crystal	symmetry	case	theory	remark	result
KHBr₂	I4/mcm	(1 0 0) face, t_film = 14.5 Å	PET-MAD-S 1.6 (machine-learned potential)	-	surface energy 0.1 J m-2
Sr₂AgAl	P2₁/m	(0 1 0) face, t_film = 7.0 Å	DFT-PBEsol	-	density of states N(E) averaged over approximately E_F ± 0.2 eV 0.751 states/eV per atom
RhCu₄Al₅	-	(110) slab, film thickness ~9 Å, {310}-oriented with respect to the parent cubic axes, Ni in place of the outermost Cu	HSEsol	-	calculated bandgap energy 0.0 eV
MgZrCo₂	Fm3̄m	(1 1 0) face, t_film = 8.6 Å	HSEsol+SOC	-	work function φ 4.0 eV
Co-åkermanite (Ca₂CoSi₂O₇)	-	-	DFT-PBEsol	doubtful	calculated largest energy gap near the Fermi level 0.949 eV
CuMn₅S₈	F4̄3m	neutral vacant S site (next to 1 Cu and 3 Mn), calculated in a cell of 28 atoms	HISS	-	maximum atom-resolved spin moment 4.045 μ_B
YbIr₂	Fd3̄m	neutral Yb-on-Ir antisite, 24-atom supercell, Ir-rich conditions	DFT-PBEsol	-	energy of formation 2.5 eV
Ti₂MoCo₂IrSi₃	Pm	-	DFT-r2SCAN	-	density of states N(E) averaged over approximately E_F ± 0.4 eV 0.684 states/eV per atom; ΔE_mix vs. Amm2 Ti₂MoCo₃Si₃ and Amm2 Ti₂MoIr₃Si₃ -0.539 meV/atom